DFT results

Calculations on KLaTi2O6 (#123) with r²SCAN+rVV10 yield a theoretical widest band gap in the vicinity of the Fermi level of 2.268 eV and a theoretical energy of the lowest unoccupied state relative to the highest occupied state of 2.268 eV. Calculations on the (100) surface of HfTiB4 (#119) (thickness t = 6.4 Å) with SCAN (remark: doubtful: it includes the strain energy of another functional's geometry) yield a specific surface energy of 3.8 J/m^2. Calculations on the (001) surface of ZrSnO4 (#15) (thickness t = 5.7 Å) with HISS yield a valence band maximum below the vacuum level of 7.2 eV. With r²SCAN+rVV10, we obtain for a neutral interstitial B atom in Sr2NiCu3Si2 (#156) (supercell of 32 atoms) an electronic DOS in a window of about ±0.4 eV centered on the Fermi energy of 0.363 states/eV per atom.